Calculated properties

Calculations on N_O point defect close to the interface of amorphous HfO2 on amorphous In3GaZn2O8 (0.5 Å into the amorphous In3GaZn2O8 from interface 1, at a site bonded to 1 Ga + 1 Hf + 1 Zn) with HISS (remark: one site in one model; a metastable level in HSE06; includes a wider rearrangement of the stack; not converged with the cell's size; the same calculation in HSE06 missed its lab check) yield a transition level above valence band of amorphous In3GaZn2O8 (+3/+2) of 1.94 eV and a transition level above valence band of amorphous In3GaZn2O8 (+2/+1) of 2.08 eV.
With HSE06, we obtain for carbon substituting for oxygen together with added hydrogen near the amorphous Al2O3/amorphous In3GaZn2O8 interface (2.3 Å into the amorphous In3GaZn2O8 from interface 1) (remark: one site in one model; one charge is only metastable; the glass itself may hold the carrier; the passivant doesn't stay bonded at the defect; includes a wider rearrangement of the stack; an unsure charge correction; its depth differs with its charge; this method missed its lab check) a transition level above valence band of amorphous In3GaZn2O8 (+7/+5) of 2.37 eV.